elementary step CF3* + * → CF2* + F* on Rh(100); optB88-vdW//rev-vdW-DF2 (remark: the same calculation in rev-vdW-DF2 missed its lab check); activation barrier relative to the adsorbed reactant: 0.32 eV
bare W(100), one impact of a neutral 25 eV He atom, incident along the normal, on a line that passes 0.90 Å from W at the top and 1.31 Å from W 1.5 Å below the top, slab at 0 K, depths below the host's highest atom, negative above it; r²SCAN molecular dynamics (remark: one trajectory, not a mean); nearest-neighbor distance d_NN of the projectile at 0.4 fs: 3.49 Å; nearest-neighbor distance d_NN of the projectile at 2.2 fs: 2.87 Å; nearest-neighbor distance d_NN of the projectile at 4.1 fs: 2.26 Å; nearest-neighbor distance d_NN of the projectile at 6 fs: 1.68 Å; nearest-neighbor distance d_NN of the projectile at 8.1 fs: 1.21 Å; nearest-neighbor distance d_NN of the projectile at 10.5 fs: 1.35 Å
hydroxylated (101) face of α-cristobalite SiO2 with 4.9 OH nm⁻² present as single silanols, band of the O-H stretch of weakly hydrogen-bonded OH bonded to Si (the higher in wavenumber of 2 such; 2 modes per cell) at the reacting site before the step O-H* + Hf(MeCp)2Me(OMe) → O-Hf(MeCp)2(OMe)* + CH4, 1.6 nm² cell; PBEsol (remark: not checked against measurements); IR intensity per cell with the field normal to the surface: 3.4 km/mol
m-hafnium oxide, La on the Hf site complexed with an interstitial Cu atom, net spin 1 μB at charge +1 and 0 μB at charge 0; HISS; mass-weighted displacement ΔQ between charge states +1 and 0: 6.47 amu^½ Å; maximum atomic displacement between charge states +1 and 0: 0.66 Å
monoclinic zirconia, Pd on the Zr site, charge +2, spin 1, about C1 symmetry, nucleus: O with 1 Pd at 2.10 Å and 3 Zr at 2.20 to 2.53 Å, 3.13 Å from the atom with the most spin; PBEsol on HSE06 geometries (remark: a lower, rearranged state exists); ¹⁷O isotropic hyperfine coupling constant: -3.98 MHz; ¹⁷O anisotropic HFCC A_aniso (A∥ = A_iso + 2A_aniso): -5.11 MHz; e²qQ/h for ¹⁷O: -5.13 MHz; local spin population from Voronoi analysis: 0.069 electrons
gaseous VCl3(NEt2), name: trichloro(diethylamido)vanadium; G0W0@ωB97X-D3(BJ)//ωB97X-D3(BJ) (remark: not checked against measurements); electron binding energy of occupied level 7, numbered downward from the highest with degenerate levels taken together: 12.0 eV; electron binding energy of occupied level 8, numbered downward from the highest with degenerate levels taken together: 12.3 eV; electron binding energy of occupied level 9, numbered downward from the highest with degenerate levels taken together: 12.4 eV; electron binding energy of occupied level 10, numbered downward from the highest with degenerate levels taken together: 12.5 eV; electron binding energy of occupied level 11, numbered downward from the highest with degenerate levels taken together: 12.7 eV; electron binding energy of occupied level 12, numbered downward from the highest with degenerate levels taken together: 12.9 eV
H adatom on Mo(321) precovered with 1.2 C6H6 per nm², 1.67 nm² cell; rev-vdW-DF2; sum of net atomic Bader charges over the adsorbate: -0.47 e; work function shift upon adsorption: 0.04 eV; highest-frequency harmonic mode of the adsorbate: 1254 cm^-1
hydroxylated α-Al2O3(0001), with 15.3 bridging OH per nm², reaction O-H* + (O)2SiH(NMe2)* → (O)3SiH* + HNMe2 (later ligand exchange; following O-H* + SiH(NMe2)3 → O-SiH(NMe2)2* + HNMe2 and then O-H* + O-SiH(NMe2)2* → (O)2SiH(NMe2)* + HNMe2; the grafted Si is bonded to two O of the surface), 1.37 nm² cell; r²SCAN+rVV10; E_HOMO − E_vac of the slab before the reaction step: -5.39 eV; slab LUMO energy relative to vacuum before the reaction step: -0.59 eV; change in the supercell dipole moment along the outward surface normal from the pre-reaction surface to the TS: 0.37 e Å
(10-14) MnCl2, reaction Mn* + SMe2(g) → Mn(SMe2)* at a top Mn atom (originally bonded to 5 Cl), 1.58 nm² cell; rev-vdW-DF2//r²SCAN+rVV10 (remark: not checked against measurements); reaction energy of ligand uptake: -0.90 eV
(2×1)-reconstructed Ge(100) surface with each dimer capped by one SH and one H and all SH on the same side of the row, band of the bend of GeH bonded to three Ge (2 modes per cell) at the reacting site before the step S-H* + MoO2Cl2 → S-MoO2Cl* + HCl, 1.3 nm² cell; PBEsol; harmonic vibrational frequency (intensity-weighted average): 522 cm^-1
SiH3Cl* dissociation to SiH2Cl* + H* over Si-precovered, Si-terminated tetragonal WSi2(112) (9.6 adatoms/nm²), 1.24 nm² cell; optB88-vdW//rev-vdW-DF2 (remark: the same calculation in rev-vdW-DF2 missed its lab check on clean surfaces' barriers; the surface itself rearranges); activation barrier relative to the adsorbed reactant: 0.66 eV; reverse activation barrier from the separately adsorbed products: 1.13 eV; apparent activation energy relative to the gas-phase reactant: 0.01 eV
surface reaction CH3Br(ads) → CH3(ads) + Br(ads) on ScSi(010) with mixed Sc/Si termination (c < a < b); rev-vdW-DF2 (remark: not checked against measurements); reaction energy E_rxn, non-interacting separate adsorbates: -2.57 eV